{"compound": "cubic TaC (tantalum monocarbide)", "space_group": "Fm-3m, no. 225", "system": "suspended (110)-oriented film, 0.47 nm in thickness,, decomposed using atomic-sphere projections, conduction along [1-10] at 300 K, film of 3 atomic planes", "method": "r²SCAN", "remark": "magnetic here, unlike the bulk, perhaps spuriously", "relative contribution of atomic layer 1 from the top (tantalum and carbon) to the ballistic conductance [%]": 42.7, "relative contribution of atomic layer 2 from the top (tantalum and carbon) to the ballistic conductance [%]": 14.6}
{"compound": "Al(N(CH₃)₂)3* → Al(N(CH₃)₂)2* + N(CH₃)₂* step on NiAl(110) with mixed Al/Ni termination and a preadsorbed Cl layer of 6.1 atoms nm⁻²", "system": "in-plane cell area 1.64 nm²", "method": "harmonic transition-state theory on RPBE//rev-vdW-DF2", "remark": "the layer rearranges into a higher form than its reference, and a lower one may exist; the search may have missed a lower arrangement of the layer; may be too fast, as any rise to the separated fragments isn't counted", "log10 of the reactive sticking coefficient at 300 °C, neglecting site blocking by the layer": -16.5}
{"compound": "first intermediate along the pathway for aqueous Si–N cleavage by H₃PO₄ in SiBN modeled as the SiF₃-NHBH₂ cluster", "system": "3 further explicit waters, etchant at 1 mol/L, associative path; at this point: adduct", "method": "B3LYP-D4/C-PCM", "interatomic distance r(Si-N) for the bond to the departing group [Å]": 1.738, "new Si–O bond length [Å]": 1.828, "entering group–reaction centre–leaving group bond angle [°]": 88}
{"compound": "α-aluminum oxide", "space_group": "R-3c, no. 167", "system": "defect pair of a hafnium atom occupying an aluminum lattice site and a germanium atom occupying an aluminum lattice site, charge -1, spin 1/2, about C3 symmetry, nucleus: Ge with 3 O at 2.01 Å, part of the defect and with the most spin", "method": "HSE06", "remark": "the isotropic part lacks core polarization", "isotropic hyperfine coupling A_iso of the ⁷³Ge nucleus [MHz]": -167, "⁷³Ge dipolar hyperfine constant T (A∥ = a_iso + 2T) [MHz]": -30.6}
{"compound": "gaseous AlC7H23N2Si2 in the saturated vapor over solid Al2(hmds)2(Me)2(NH2)2", "system": "molecular solid, P21/c, 2 f.u. per primitive cell, assumed isostructural with the gallium analogue", "method": "r²SCAN+rVV10//rev-vdW-DF2", "remark": "the same calculation in rev-vdW-DF2 missed its lab check on differences between like compounds; melting and decomposition are ignored; a very soft mode may overstate the entropy and pressure", "mole fraction in the saturated vapor at a total pressure of 1 Torr": 4.3e-06}
{"compound": "amorphous In-Zn oxide (In:Zn = 1:3)", "system": "Zn atom (neighbours O at 1.95, 1.98 and 2.02 Å; H at 1.76 Å; nearest metal Zn at 2.90 Å; 1.76 Å from the defect) at an O vacancy holding two H (charge +2; as one H on metal and a hydroxyl; the missing O was bonded to 4 Zn; nearest metals Zn at 1.9 Å, Zn at 1.9 Å, Zn at 2.1 Å, Zn at 3.2 Å and Zn at 3.4 Å)", "method": "r²SCAN", "remark": "not checked against measurements; a learned potential made the glass; without the cell's charged background, about 0.2 eV higher per unit of positive charge; with the core hole its sign may differ", "initial-state zinc 1s core-electron binding energy minus its mean value in the film without defects [eV]": 1.01, "change in the atom's initial-state Zn 1s binding energy on introducing the defect [eV]": 0.91}
{"compound": "cubic C (carbon)", "space_group": "Fd-3m, no. 227", "system": "defect pair of a magnesium substitutional and an aluminum substitutional, Q = 0, S = 1/2, point group ~Cs", "method": "DD-PBE0 on HSE06 geometries", "sum of Al atomic spin populations [electrons]": 0.04, "sum of C atomic spin populations [electrons]": 0.95, "sum of Mg atomic spin populations [electrons]": 0.01}
{"compound": "β-Si3N4", "space_group": "P63/m", "system": "interstitial Fe, neutral, 2 unpaired electrons, 1e20 defects/cm³", "method": "HSE06 (partly with r²SCAN force constants) + T-matrix and Boltzmann transport", "remark": "the same calculation in r2SCAN missed its lab check; leaves out scattering by the defect's spin or reorientation; this method makes the pure crystal's conductivity far too high", "average inverse phonon lifetime due to defects at 2 THz [ns⁻¹]": 2.7, "average inverse phonon lifetime due to defects at 3 THz [ns⁻¹]": 200, "average inverse phonon lifetime due to defects at 4 THz [ns⁻¹]": 7.9, "average inverse phonon lifetime due to defects at 6 THz [ns⁻¹]": 14, "average inverse phonon lifetime due to defects at 8 THz [ns⁻¹]": 83, "average inverse phonon lifetime due to defects at 12 THz [ns⁻¹]": 90}